DFT results

Within hybrid DFT (HSE06), O vacancy with added N near the amorphous HfO₂/amorphous In₃GaZn₂O₈ interface (at a depth of 0.5 Å in amorphous In₃GaZn₂O₈ from interface 2) (remark: one site in one model; the glass itself may hold the carrier; includes a wider rearrangement of the stack; this method missed its lab check) is found to have a transition level above valence band of amorphous In3GaZn2O8 (+1/-1) of 2.22 eV.
Within DFT (r2SCAN), Mg on In's site with added H near the interface of amorphous Al2O3 on amorphous In3GaZn2O8 (2.4 Å into the amorphous In3GaZn2O8 from interface 1) (remark: one site in one model; a metastable level in HSE06; the glass itself may hold the carrier; the same calculation in HSE06 missed its lab check) is found to have a transition level above valence band of amorphous In3GaZn2O8 (+2/+1) of 0.35 eV.